Computed values

A defect pair of Si replacing Al and Ti replacing Al in AlN (charge +1, spin 1/2, about C1 symmetry, nucleus: N with 3 Al at 1.87 to 1.88 Å and 1 Ti at 2.06 Å, 2.06 Å from the atom with the most spin) was studied in PBEsol on HSE06 geometries, where its ¹⁴N isotropic hyperfine coupling constant equals -3.23 MHz, its ¹⁴N anisotropic hyperfine constant b (A∥ = a + 2b) equals 1.29 MHz, its ¹⁴N quadrupole coupling constant e²qQ/h equals 0.39 MHz and its Voronoi spin population of the atom equals 0.032 electrons. Within HSE06, a defect pair of Be replacing B and Si replacing B in h-BN (at the measured lattice, charge -1, spin 1/2, about C1 symmetry, nucleus: N with 3 B at 1.44 to 1.45 Å, 3.78 Å from the atom with the most spin) (remark: this charge is never the stable one) is found to have a ¹⁴N isotropic hyperfine coupling constant of 2.41 MHz, a ¹⁴N anisotropic hyperfine constant b (A∥ = a + 2b) of 0.41 MHz, a ¹⁴N quadrupole coupling constant e²qQ/h of -0.12 MHz, an EFG asymmetry (V_xx − V_yy)/V_zz of 0.18, a Voronoi spin population of the atom of 0.011 electrons and a s-projected spin magnetization within the atom's PAW sphere of 0.001 electrons. A defect pair of Li replacing Ga and Sc replacing Ga in GaN (charge -1, spin 1/2, about C1 symmetry, nucleus: N with 4 Ga at 1.95 to 1.96 Å, 2.99 Å from the atom with the most spin) was studied in PBEsol on HSE06 geometries, where its ¹⁴N isotropic hyperfine coupling constant equals 2.74 MHz, its ¹⁴N anisotropic hyperfine constant b (A∥ = a + 2b) equals 2.75 MHz, its ¹⁴N quadrupole coupling constant e²qQ/h equals 0.16 MHz and its Voronoi spin population of the atom equals 0.052 electrons.